Computed values

Crystal	Space group	Case	measured	Functional	Remark	Result
BaRuO4	I4_1/a, No. 88	lattice fixed to that of CaRuO4	-	DFT (r2SCAN)	-	average nearest-neighbor distance 1.873 angstrom; mean bond length between the Ba site and its 8 nearest neighbours 2.492 angstrom
Mn2SbBi	R-3m, No. 166	-	-	hybrid DFT (HSE06)	without LO-TO splitting	highest phonon wavenumber at q = 0 (without LO–TO splitting) 164 1/cm
Sc2H2ClBr3	P3m1	-	-	r²SCAN+D3(BJ)	-	calculated direct band gap 3.013 eV
MgHF	Ima2, No. 46	-	-	DFT (LDA)	doubtful: it includes the strain energy of another functional's geometry	ΔE_f -2.01 eV/atom
Na2CdMnCl6	R3, No. 146	-	-	rMS-RPBEl	-	maximum local spin moment 4.561 μB
Lu3Se2S	Immm, No. 71	-	-	MS1	doubtful: it includes the strain energy of another functional's geometry	ΔE_f -1.66 eV/atom
AuS2Br	C2221	-	-	HSE06+D3	-	calculated E_gap 1.65 eV
SnSiO4	R3m, No. 160	-	-	PBEsol+D3(BJ)	doubtful: it includes the strain energy of another functional's geometry	ΔE_f -1.87 eV/atom
La2MnZnAs2S2	P-4m2, No. 115	(100) biaxial strain, ε = +0.5%	-	DFT-PBEsol	-	unit-cell parameter c 8.985 angstrom; mass density 5.747 g cm⁻³; average nearest-neighbor distance 2.657 angstrom; shortest La–neighbor distance in the first coordination shell 2.741 angstrom; maximum first-shell bond length around lanthanum 2.743 angstrom; out-of-plane strain ε_⊥ for the (100) orientation -0.486 %
C22H12S2	P2_1, No. 4	-	-	rVV10	-	effective mass of electrons 1.61 mₑ
Sb4TeSe3Cl4	P3m1, No. 156	-2.4% biaxial strain in (0001), no Poisson relaxation	-	HSE06+D3	-	effective mass of electrons 0.23 mₑ
gray arsenic	R-3m, No. 166	(0001) biaxial strain, ε = -2.4%	unstrained As (R-3m): highest zone-centre phonon = 257 cm⁻¹ (A1g mode, crystalline As, Raman spectroscopy)	DFT (LDA)	doubtful: it relaxed to a cell whose proportions differ from the given one's by over 8%; without LO-TO splitting	highest phonon wavenumber at q = 0 (without LO–TO splitting) 239 1/cm
CdSnSeTe	P63mc	-	-	rev-vdW-DF2	-	ΔE_f -0.27 eV/atom
Ge2N2O	Imm2	-	-	DFT-PBEsol	-	hole conductivity effective mass (directional harmonic mean) 1.355 mₑ
Mg3MoN4	Pmn2_1, No. 31	(010) biaxial strain, ε = -0.75%	-	DSH	-	calculated direct band gap 5.143 eV
HfFeRhIn	F-43m, No. 216	lattice fixed to that of HfFeRhAl	-	DFT-PBEsol	-	elastic stiffness coefficient c44 143.7 GPa; maximum local spin moment 0.000 μB; Voigt-Reuss-Hill Poisson ratio ν_VRH 0.308; longitudinal sound velocity v_l (polycrystalline) 5.818 km s⁻¹; polycrystalline transverse sound velocity 3.066 km s⁻¹; Debye temperature (elastic) 422.6 K